[PET-OMat-S+D3(BJ) (machine-learned potential)] CsCaBrCl2 (space group P4/mmm) (remark: doubtful: the cell and its end members may not have kept one structure): CsCaBr3–CsCaCl3 mixing energy (Pm-3m endmembers as reference) = 2.765 meV/atom